[r2SCAN] Cs2Ca2SbAs [Pmma]: high-frequency dielectric constant ε_∞ (r2SCAN) = 5.52